Calculated properties

Q: What does r²SCAN+D3(BJ) give for a freestanding sheet of WMo3Se4Te4 in Cm (1-layer)?
A: The heat of formation is -0.4 eV per atom.

Task: estimate the PBEsol result for Au4Ag2CdSn2 in Cm.
Answer: heat of formation -0.1 eV per atom